First-principles data

Compound; Space group; Functional; Remark; Highest zone-center phonon frequency [cm-1]
SnSi₅; P3m1, trigonal; PET-OMat-S (machine-learned potential); without LO-TO splitting; 478